{"compound": "wurtzstannite Cu2ZnGeS4", "system": "vanadium replacing Cu, on 1 of 8 sublattice sites", "method": "r2SCAN+D3(BJ)-ATM", "net spin moment of the cell [μB]": 3.926, "largest spin moment on one atom [μB]": 2.474}
{"compound": "CaP2N4", "space_group": "Cc", "system": "neutral V_N center (site 2 of 4), 28 atoms/cell", "method": "BEEF-vdW", "net spin moment of the cell [μB]": 1, "largest spin moment on one atom [μB]": 0.172}
{"compound": "KLaFe2O6", "space_group": "P4/mmm", "system": "neutral K_La center, 40 atoms/cell", "method": "DFT-PBEsol", "remark": "doubtful", "net spin moment of the cell [μB]": 25.81}
{"compound": "CaAl2B2O7", "space_group": "R32", "system": "Ge_Al center, on 1 of 8 sublattice sites", "method": "DFT-r2SCAN", "remark": "doubtful: the cell isn't fully relaxed", "net spin moment of the cell [μB]": 1, "largest spin moment on one atom [μB]": 0.172}
{"compound": "MoO3-II", "space_group": "P21/m", "system": "Bi_Mo center, 25% Bi-doped", "method": "rVV10", "net spin moment of the cell [μB]": 1}
{"compound": "PbFCl-type YOCl", "system": "neutral V_Y center, 24 atoms/cell", "method": "r2SCAN+rVV10", "net spin moment of the cell [μB]": 3, "largest spin moment on one atom [μB]": 0.535}
{"compound": "Ni7Ge", "space_group": "P-6m2", "method": "DFT-HSE06", "remark": "doubtful: the run may have ended in a false, metastable or unconverged electronic or spin state", "net spin moment of the cell [μB]": 8.888}
{"compound": "MgScTaO5", "space_group": "Amm2", "system": "F_O center (site 2 of 6), on 1 of 30 sublattice sites", "method": "DFT-PBEsol", "remark": "doubtful: the moment doesn't fit the electron count, so bands are partly filled on this k-mesh", "net spin moment of the cell [μB]": 0.894, "largest spin moment on one atom [μB]": 0.131}
{"compound": "La4Ti3O12", "space_group": "R-3", "system": "Mo_Ti center (site 2 of 2), on 1 of 6 sublattice sites", "method": "DFT-PBEsol", "net spin moment of the cell [μB]": 2}
{"compound": "LaScTl2Se4", "space_group": "P2/m", "system": "Zn_Tl center (site 2 of 2), on 1 of 8 sublattice sites", "method": "DFT (LDA)", "remark": "doubtful", "net spin moment of the cell [μB]": 0.000, "largest spin moment on one atom [μB]": 0.000}
{"compound": "cubic BaSnO3", "space_group": "Pm-3m", "system": "Ag_Sn center, on 1 of 7 sublattice sites", "method": "optB88-vdW", "remark": "doubtful", "net spin moment of the cell [μB]": 0.006, "largest spin moment on one atom [μB]": 0.002}
{"compound": "K2FeCuC6N6", "space_group": "P-1", "system": "neutral V_K center, 32 atoms/cell", "method": "DFT-r2SCAN", "net spin moment of the cell [μB]": 3.001, "largest spin moment on one atom [μB]": 0.690}